Calculated properties

Formula	Symmetry	Method	Incompressibility [GPa]
LaScGe	Pnma	r²SCAN	65
SrPd$_5$Sn$_3$	Cmcm	r2SCAN+rVV10	101
La$_4$Gd$_{12}$Al$_{16}$O$_{47}$	Pm	r²SCAN	192
Sr4Ca2Mn2TiGe3O18	P-3	r²SCAN	193
La$_4$FeIr$_5$	C2	r²SCAN	113
Mg2As2O7	P-3	r²SCAN	109
Ba$_3$Ge$_4$Se	Pnma	r²SCAN	30
CaGe	Cmcm	r²SCAN	52
Hf$_2$Te$_7$	P2$_1$/m	r2SCAN+D4	19
Ra$_4$Te$_3$	R$\bar{3}$m	r²SCAN	20
Ir$_5$Pt$_2$	R$\bar{3}$m	r²SCAN	341
K$_2$CdSiO$_4$	I$\bar{4}$	r²SCAN	59
Na$_2$BaO$_2$	P$\bar{3}$m1	r²SCAN	63
Ga$_3$Se$_2$S	Cmcm	r2SCAN+rVV10	33
Sr$_2$PdAu	Amm2	r²SCAN	43
Cs$_2$CuSc$_3$Se$_6$	P321	r2SCAN+rVV10	28
Ti3ReAl2	P-3m1	r²SCAN	160
Nb$_2$C	P$\bar{3}$m1	r²SCAN	231
BaMo$_3$Te$_3$	P6$_3$/m	r2SCAN+rVV10	56
Ga(OH)$_2$Cl	P2$_1$/c	r²SCAN	29
OsIrSiP$_7$	P2$_1$	r²SCAN	165
Mg2IrO4	Imma	r²SCAN	159
Cd$_2$SF$_2$	P$\bar{3}$m1	r2SCAN+rVV10	99
CaTbFeCoSi$_4$	P2$_1$/m	r²SCAN	105